Calculated properties

Sc-doped polar orthorhombic HfO2 (Pca2₁) with Sc on 6.25% of cation sites and charge-compensating vacancies on 1.56% of O sites, epitaxial constraint: polar phase (111), biaxial strain -3%, orientation of lowest energy for this phase, 1 SQS, Hf30Sc2O63 | DFT (LDA) (remark: not checked against measurements) | shortest pseudocubic lattice parameter 4.931 angstrom | bpc (apc ≤ bpc ≤ cpc) 4.964 angstrom | longest edge of the pseudocubic cell 5.106 angstrom
an O vacancy with added NH near the interface of SiO2 on Si(001) (model 2), 1.4 Å into the amorphous SiO2 from interface 1 | hybrid DFT (HSE06) (remark: one site in one model; not checked against measurements) | binding energy (positive if bound) relative to a free NH radical, charge 0 before and after 5.65 eV | Eb(NH) relative to the isolated NH radical, Eb > 0 if bound, EF = EV of Si 5.65 eV | energy released on binding a free NH radical, Fermi level at the middle of the Si band gap 5.65 eV | Eb (>0 bound, free NH radical reference) with EF at the CBM of Si 5.65 eV
near-interface Ge DB (three Ge back bonds) with extra H in GeO2/Ge(110), located in Ge, interface 1 at a distance of 0.9 Å | HISS (remark: one site in one model; a lower structure may be missing; not checked against measurements) | binding energy with respect to atomic H (positive = exothermic binding), q = 0 → 0 3.19 eV | Eb vs. free H atom (EF = EV of Ge, positive if bound) 3.19 eV | hydrogen binding energy referenced to the free atom for a Fermi level in the middle of the germanium band gap (positive when bound) 3.12 eV | binding energy relative to an isolated H atom with the Fermi level at the Ge conduction band minimum (positive = bound) 2.65 eV
amorphous 2:1:3 indium-gallium-zinc oxide, O atom (bonded to 4 Zn; 2.88 Å from the defect) at an O vacancy holding one H (charge +1; as H on metal; the missing O was bonded to 1 In, 1 Ga and 2 Zn; nearest metals Zn at 1.8 Å, Zn at 1.9 Å, In at 2.2 Å, Ga at 2.3 Å and Zn at 3.4 Å) | HSE06 on r2SCAN geometries (remark: such values missed their lab check; a learned potential made the glass) | C_Q (e²qQ/h) of ¹⁷O -2.66 MHz
4H-SiC(11-20):H surface, neutral O atom on C's site, slab area 1.07 nm² per cell | RPBE//r2SCAN+rVV10 (remark: r2SCAN+rVV10 missed its lab check; includes a rearrangement of the surface; other bonds change too; the dopant has lost some of that site's bonds) | segregation energy, L5 → L1, negative if favored -0.95 eV | segregation energy from the fifth atomic layer to the second atomic layer (negative if favourable) -0.59 eV
ZnO(10-10) (wurtzite), fluorinated, 11.9 F per square nanometre, F atom (bonded to 2 Zn of the surface) of reacted MoF6 (split into F5MoO (with O from the slab, on Zn) and F (on Zn)), θ = 0.75 nm⁻² | r2SCAN ΔSCF on r2SCAN+rVV10 geometries (remark: its lab check passed, but had no case like this; the surface is metastable, as it has a lower form; other products may be lower) | F 1s core-level binding energy (CLBE, from the surface's pre-adsorption vacuum level, aligned to one measured peak) 691.90 eV
gas-phase proton-transfer reaction Nb(CH3O)F4 + CH3OH → Nb(CH3O)2F3 + HF | ωB97X-D3(BJ) | singlet TS entropy relative to isolated reactants (T = 298 K, p = 1 bar) -172.8 J/(mol K) | ZPVE term in the enthalpy barrier for the singlet channel with respect to infinitely separated reactants -2.1 kJ/mol
reaction Ni(iPr-dad)2* → Ni(iPr-dad)* + iPr-dad* on Ni/Si-terminated NiSi(111) precovered with 3.9 Cl per nm², 1.54 nm² cell, iPr-dad: 1,4-diisopropyl-1,4-diazabutadiene | rev-vdW-DF2 (remark: this method missed its lab check on clean surfaces' barriers; the search may have missed a lower arrangement of the layer) | Ea,app (from the gas-phase reactant) 0.42 eV
GaAs (F-43m) with Hg on 3.12% of the Ga sites (6.9×10²⁰ cm⁻³), periodic array of neutral dopants, at the undoped r2SCAN lattice, no spin-orbit coupling | TASK on r2SCAN geometries (remark: the same calculation in HSE06 missed its lab check) | shift of the absorption onset to higher energy on adding as many holes to the rigid bands of the undoped host 0.421 eV | optical m* (undoped host, RBA, same hole density p) 0.400 m0 | unscreened free-carrier plasma energy from rigid emptying of the undoped host's valence bands to the same hole concentration 1.54 eV
Rh2Si (Pnma), (100) surface, Co2Si-type structure, axes b < a < c, 16.4 Å slab, relaxed in the 1×1 cell, cut between atomic planes 0.72 Å apart, with Rh outermost on both sides, on one of the slab's two faces, for the Si atom 0.74 Å below the outermost atom | DFT (r2SCAN) | outward relaxation relative to the bulk-terminated position -0.14 angstrom | in-plane displacement from the bulk position 0.04 angstrom | Bader effective charge Q 0.92 e | shortest Si-Rh interatomic distance 2.404 angstrom
SiH2Cl2 adsorbed on monolayer MoSe2 (freestanding), molecularly adsorbed at 0.66 per nm² | RPBE-D3//r2SCAN+rVV10 (remark: not checked against measurements) | energy of adsorption, negative when adsorption is favorable -0.38 eV
Ga at an Ru site in a-Ru37Ta37N26, sample mean, one value per site | PBEsol on r2SCAN geometries (remark: not checked against measurements; a learned potential made the glass; some hops differ from the host atom's; only 1 site gave a value; sites were chosen for an easy hop of the host's atom) | binding energy to a neighboring Ru vacancy (positive = attractive) -0.48 eV
ring adsorbate cyclo[CH(SiCl3)CHCHCHCH] on TiSi2 (C54)(131) (Si/Ti-terminated, a < b < c) | rev-vdW-DF2 (remark: some starts fell apart, so it may be short-lived) | shortest Cl-Ti distance (adsorbate Cl, surface Ti) 2.64 angstrom | shortest C-Si distance (adsorbate C, surface Si) 2.13 angstrom | shortest C-Ti distance (adsorbate C, surface Ti) 2.32 angstrom | maximum Cl–Si bond distance in the adsorbate 2.15 angstrom | intramolecular Si–C bond length of the adsorbed species 1.88 angstrom | maximum C-C bond length within the adsorbate 1.54 angstrom
amorphous 3:2:1 indium-gallium-zinc oxide, O atom (neighbours Ga at 1.87 Å (which has 4 O), Zn at 1.91 Å (3 O), In at 2.18 Å (5 O), In at 2.48 Å (6 O); 2.47 Å from the defect) at an O vacancy (charge +2; the missing O was bonded to 2 In, 1 Ga and 1 Zn; nearest metals In at 2.3 Å, In at 2.3 Å, Ga at 2.3 Å, Zn at 2.4 Å and Ga at 3.6 Å) | r2SCAN with a full core hole (remark: such values missed their lab check; a learned potential made the glass; includes a lasting rearrangement of the glass) | O K-edge absorption onset shift relative to the same atom without the defect 0.12 eV | O K-edge NEXAFS centroid shift referenced to the same atom without the defect 0.00 eV
the reaction Ir(CH2CHCH2)3* → Ir(CH2CHCH2)2* + CH2CHCH2* on Ir(111) precovered with 5.6 CO per nm², 1.61 nm² cell | RPBE//rev-vdW-DF2 (remark: the barrier may be too high, as the path starts above the reactants' lowest state; any barrier to entering the layer is left out; no saddle was found on the path) | peak energy of the proposed reaction pathway with respect to the gaseous reactant 1.53 eV
hydroxylated α-phase Al2O3(0001) at 15.3 bridging OH per nm², reaction O-Al(NMe2)2* + H2O → O-Al(NMe2)(OH)* + HNMe2 (co-reactant's ligand exchange; following O-H* + Al(NMe2)3 → O-Al(NMe2)2* + HNMe2; the grafted Al is bonded to one O and one OH of the surface), slab area 1.37 nm² per cell | transition-state theory on HSE06-D3(BJ)//r2SCAN+rVV10 (remark: r2SCAN+rVV10 missed its lab check on barriers) | log₁₀ of the barrier-crossing rate constant (s⁻¹) from an intermediate at 100 °C 6.9 | log₁₀ of the barrier-crossing rate constant (s⁻¹) from an intermediate at 200 °C 8.0 | log₁₀ of the barrier-crossing rate constant (s⁻¹) from an intermediate at 300 °C 8.7 | log₁₀ of the barrier-crossing rate constant (s⁻¹) from an intermediate at 400 °C 9.2
aqueous-phase scission of the silicon–nitrogen bond in Si(NH2)3-N(CH3)SiH3 (a molecular model for SiCN) by H3PO4, 3 extra explicit H2O, [etchant] = 1 M, associative pathway | ωB97M-V/SMD//B3LYP-D4 (remark: this method missed its lab check; probably overstates the barrier, as another protonated group would leave first; ωB97M-V's Si-N barriers are far below those from measured etch rates) | gas-phase electronic contribution to ΔG‡ at 25 °C 91.4 kJ/mol | solvation contribution to the Gibbs free energy of activation (implicit solvent, 25 °C) -11.7 kJ/mol | ZPE part of the Gibbs barrier (25 °C) -21.8 kJ/mol | thermal correction to ΔH‡ at 25 °C (ZPE not included) -2.8 kJ/mol | ΔG‡ − ΔH‡ at 25 °C (entropic term, −TΔS‡) 7.1 kJ/mol
cubic wolfram (Im-3m), O atom adsorption on the (110) surface, unreconstructed vicinal (5 4 -1) surface, steps along [1-11], terrace width 11.6 Å, one O per 8.2 Å of step length, O at a mid-terrace site coordinated to 3 terrace W | DFT-PBEsol | height relative to the unrelaxed terrace 1.16 angstrom | shortest O-W interatomic distance 2.04 angstrom
C substituting for Si at the coincidence interface of Pnma NiSi(010) with two sheets of graphene, one solute atom per 1.13 nm², matched at 4:21 surface cells, rotated by 12.6°, graphene strained by 2.4% and 1% | r2SCAN+rVV10 (remark: the same calculation in r2SCAN missed its lab check; an idealized interface, with no sites tried inside the graphene; a lower, rearranged form isn't counted) | ΔW_sep per solute atom (Rice-Wang), solute on the NiSi fracture surface, negative for embrittlement -0.04 eV | solute-induced change in the work of separation per unit area, with the solute left on the NiSi fracture surface -0.01 J m-2
a Si dangling bond (backed by three Si) with added Cl near the interface of SiO2 on Si0.75Ge0.25(001) strained to Si, 0.8 Å into the Si0.75Ge0.25 from interface 2 | hybrid DFT (HSE06) (remark: one site in one model; shallow levels aren't counted; a lower structure may be missing) | lowest-energy charge state over the entire Si0.75Ge0.25 bandgap 0.00 e
CHCHC(C)CHCH* → CHCHCCHCH* + C* over the Si-terminated HfSi(210) surface, axes b < c < a | rev-vdW-DF2 (remark: the surface itself rearranges) | breaking C–C bond length in the transition state 1.84 angstrom | transition-state imaginary-mode wavenumber with immobile slab atoms, sign dropped 339 cm^-1 | net adsorbate charge at the transition state from Bader analysis -4.06 e | ZPE correction to Ea,fwd -0.04 eV
amorphous Al2O3 on amorphous InGa3Zn2O8, O atom (bonded to 4 Al at 1.94 to 2.17 Å; 2.7 Å from the defect's centre; 2.0 Å into the amorphous Al2O3 from the interface) at an O vacancy (charge +2; 1.9 Å into the amorphous Al2O3 from the interface) in a stack | PBEsol ΔSCF on HSE06 geometries (remark: atoms' shifts narrowly missed their lab check; one small model of the interface) | O 1s CLS vs. mean BE inside defect-free a-Al2O3 0.90 eV | initial-state term of the O 1s XPS chemical shift, measured from the mean peak position within the amorphous Al2O3 layer of the model without the defect 1.38 eV | core-hole screening part of the oxygen 1s XPS peak shift from the mean position inside the defect-free amorphous Al2O3 layer -0.48 eV
a-HfO2 on a-InGaZnO4, Hf atom (bonded to 6 O at 2.02 to 2.35 Å; bonded to the added O; 0.5 Å into the amorphous HfO2 from the interface) at interstitial O (charge 0; 0.5 Å into the amorphous HfO2 from the interface) in a stack | PBEsol ΔSCF on HSE06 geometries (remark: atoms' shifts narrowly missed their lab check; one small model of the interface; the frozen core made Hf's shifts 21% too large in test molecules) | Hf 4f CLS vs. the same atom with the defect absent -0.12 eV | Hf 4f initial-state shift referenced to the same atom without the defect -0.11 eV | ΔEB^final(Hf 4f), screening term only, vs. the same atom without the defect -0.01 eV
hexagonal lanthanum sesquioxide, O_i, total magnetization (μB): 0 for q = 0, 1 for q = -1, metastable minimum for q = -1 | DD-r2SCAN (remark: one charge is never the lowest (negative U); from an extrapolated curve; such barriers missed their lab check, and real ones can be far lower) | classical barrier to electron trapping by the defect in charge state 0, from configuration-coordinate curves 0.05 eV | electron capture barrier from Marcus theory (initial charge state 0) 0.06 eV
gaseous GeF2(OH), name: difluoro(hydroxo)germanium | binary-encounter-Bethe (BEB) theory on G0W0 levels//ωB97X-D3(BJ) (remark: not checked against measurements) | total electron impact ionisation cross-section at 100 eV 7.10 Å² | total electron impact ionisation cross-section at 200 eV 6.23 Å² | total electron impact ionisation cross-section at 500 eV 3.98 Å² | total electron impact ionisation cross-section at 1000 eV 2.49 Å²
zircon (ZrSiO4), V_Si, charge 0, spin 1, about C1 symmetry, nucleus: Zr with 8 O at 1.97 to 2.37 Å, 4.27 Å from the atom with the most spin | PBEsol on HSE06 geometries (remark: a lower, rearranged state exists; the state is in doubt; the isotropic part is numerically unsure by about 3 MHz; the isotropic part lacks core polarization) | ⁹¹Zr isotropic hyperfine coupling constant -5.55 MHz
breakdown of CCHCHC already adsorbed on platinum (111) into CHCHC* and adsorbed C | optB88-vdW//rev-vdW-DF2 (remark: not checked against measurements) | reaction energy relative to isolated adsorbed species, without coadsorbate interactions 0.50 eV
amorphous In-Ga-Zn oxide (In:Ga:Zn = 3:1:1), In atom (bonded to 5 O; to 6 O without the defect; 2.46 Å from the defect) at an O vacancy holding one H (charge +1; as H on metal; the missing O was bonded to 2 In and 2 Zn; nearest metals Zn at 1.7 Å, Zn at 1.8 Å, In at 2.5 Å, In at 2.7 Å and Zn at 3.6 Å) | LAK on r2SCAN geometries (remark: such values missed their lab check, which had only other elements; a learned potential made the glass) | ¹¹⁵In quadrupole coupling C_Q (eQV_zz/h) -258 MHz
(110) face of GaSb with no preadsorbed species, etch step *GaF + HF(g) → *GaF-F + H (on 1 Sb), where F is shared with Ga (HF splitting its H-F bond; once the site has reacted with 1 HF), supercell cross-section 1.58 nm² | transition-state theory on HSE06-D3(BJ)//r2SCAN+rVV10 (remark: not checked against measurements) | log10 of the rate of passage through the TS in s⁻¹ per free site from the gas-phase reactant at 1 Torr and 250 °C 2.8 | log10 of the rate of passage through the TS in s⁻¹ per free site from the gas-phase reactant at 1 Torr and 600 °C 2.8 | log10 of the forward rate constant (s⁻¹) at 25 °C, starting from the adsorbed reactant 2.1 | log10 of the forward rate constant (s⁻¹) at 250 °C, starting from the adsorbed reactant 6.7 | log10 of the forward rate constant (s⁻¹) at 600 °C, starting from the adsorbed reactant 9.2
hafnium zirconate (Pc), Sc_Hf–Y_Hf complex, polar orthorhombic phase, Hf and Zr in alternate (001) planes, charge -1, spin 1/2, about C1 symmetry, nucleus: O with 2 Hf at 2.05 to 2.13 Å and 1 Zr at 2.17 Å, 4.96 Å from the atom with the most spin | DD-PBE0 on HSE06 geometries (remark: this charge is never the stable one) | a_iso(¹⁷O) -3.82 MHz | A_dip(¹⁷O) (A∥ = A_iso + 2A_dip) -4.67 MHz | ¹⁷O nuclear quadrupole coupling e²Qq/h 1.17 MHz | Voronoi spin population of the atom 0.026 electrons
hydroxylated α-cristobalite SiO2(101) (single silanols, 4.9 OH/nm²), N atom (in C4H12NO3Si; bonded to 2 C and Si; accepting an H bond from O) of the adsorbed product of the step O-SiMe2(NMe2)* + O3 → O-SiMe(NMe2)(OOOMe)* (earlier: SiMe2(NMe2)2 binds at O-H and loses NMe2 as HNMe2), θ = 0.61 nm⁻² | r2SCAN ΔSCF on r2SCAN+rVV10 geometries (remark: its lab check passed, but had no case like this; the product may have lower forms) | N 1s core-level binding energy (CLBE, from the surface's pre-adsorption vacuum level, aligned to one measured peak) 404.50 eV
tetragonal SrTiO3 (I4/mcm), Os on Ti's site, net spin 2 μB at charge +2 and 3 μB at charge +1 | DD-r2SCAN (remark: the carrier changes its orbital on the way; depends on the cell's size; may include a distortion of the host itself; such barriers missed their lab check, and real ones can be far lower) | classical barrier to electron trapping by the defect in charge state +2, from configuration-coordinate curves 0.59 eV | electron capture barrier from Marcus theory (initial charge state +2) 0.60 eV | Marcus activation energy for hole capture by the defect in charge state +1 0.07 eV